formula	symmetry	theory	calculated minimum direct energy gap [eV]
BO$_3$SbSr$_3$	No. 194	r²SCAN0+SOC	3.766